First-principles data

| compound | symmetry | theory | structural energy difference relative to the Ibam form [meV/atom] |
|---|---|---|---|
| BeCl2 | Fm-3m, no. 225 | rev-vdW-DF2 | 1044 |
| HT-clinoenstatite MgSiO3 | - | PBE | -25.15 |
| ilmenite-type ZnSiO3 | R-3 | LDA | -43.45 |
| SiS2 | Pa-3, no. 205 | PET-OMat-S+D3(BJ) (machine-learned potential) | 386.1 |